Simulation summary

amorphous In-Ga-Zn-O (In:Ga:Zn = 5:1:3), O atom (bonded to 2 In and 1 Ga; 3.39 Å from the defect) at an O vacancy (charge +2; the missing O was bonded to 2 In and 2 Zn; nearest metals In at 2.3 Å, In at 2.5 Å, Zn at 2.5 Å, Zn at 2.7 Å and Zn at 2.8 Å) / DFT-r2SCAN (remark: not checked against measurements; a learned potential made the glass; includes a lasting rearrangement of the glass; without the cell's charged background, about 0.2 eV higher per unit of positive charge; with the core hole its sign may differ) / initial-state O 1s binding-energy shift (relative to its element's mean in the defect-free film): -0.01 eV / initial-state O 1s binding-energy shift (relative to the same atom without the defect): 0.29 eV
amorphous indium-zinc oxide (1:1 In:Zn), O atom (bonded to 2 In and 2 Zn; 3.20 Å from the defect) at an O vacancy (charge 0; the missing O was bonded to 2 In and 2 Zn; nearest metals In at 1.4 Å, Zn at 1.7 Å, In at 2.6 Å, Zn at 2.7 Å and Zn at 3.0 Å) / DFT-r2SCAN (remark: not checked against measurements; a learned potential made the glass; it may ionize in a larger cell; with the core hole its sign may differ) / initial-state O 1s binding-energy shift (relative to its element's mean in the defect-free film): -0.14 eV / initial-state O 1s binding-energy shift (relative to the same atom without the defect): -0.06 eV